r²SCAN+rVV10 run on seligmannite PbCuAsS₃, neutral interstitial H atom, 24-atom cell, from the pure elements (remark: doubtful: it includes the strain energy of another functional's geometry) finished: defect formation energy = 0.8 eV